DFT results

product complex for the gas-phase protonolysis reaction PtF6 + HCl → PtClF5 + HF, multiplicity = 3
functional: ωB97X-D3(BJ)
r_Pt–F (bond cleaved in the reaction): 3.32 Å
Mayer bond order (MBO) of the Pt–F bond cleaved during the reaction: 0.04
r_H–Cl (bond cleaved in the reaction): 2.56 Å
Mayer bond order (MBO) of the H–Cl bond cleaved during the reaction: 0.00
distance between the Pt and Cl atoms that become bonded in the reaction: 2.34 Å
Mayer bond order for the platinum–chlorine bond established in the course of the reaction: 0.60